r2SCAN meta-GGA predicts that corundum-type Ga2O3 (ε_[1-100] = +3%, uniaxial) has a calculated minimum direct band gap of 3.592 eV. When unstrained Ga2O3 (corundum, R-3c) is measured, the smallest direct gap is 5.32 eV. DD-r2SCANH predicts that CsBrF2 [Pnnm] (4 GPa) has a calculated minimum direct band gap of 7.316 eV.